{"formula": "Hf2TiSe6", "sg": "C2/m", "xc": "BEEF-vdW", "remark": "doubtful: the gap is so narrow that the bands may be crossed or inverted", "calculated lowest direct band-gap energy E_dir [eV]": 0.068}
{"formula": "Al6NP4As", "sg": "P3m1", "case": "at 2 GPa", "xc": "MS1", "calculated lowest direct band-gap energy E_dir [eV]": 0.695}